Calculated properties

Crystal; Case; Method; Remark; Infrared intensity per cell for polarization perpendicular to the surface [km/mol]
OH-terminated α-cristobalite SiO2(101) with 4.9 single Si-OH groups per nm²; band of the Si-O stretch of OH bonded to Hf and Si (one mode per cell) at the reacting site after the step Hf-O-H* + HfCl4 → Hf-O-HfCl3* + HCl (earlier: HfCl4 binds at O-H and loses Cl as HCl, then H2O replaces the grafted group's Cl with OH, releasing HCl (three times)), 1.6 nm² cell; r2SCAN+rVV10; "not checked against measurements; the product may have lower forms; less sure, as it couples to atoms that were held"; 6.4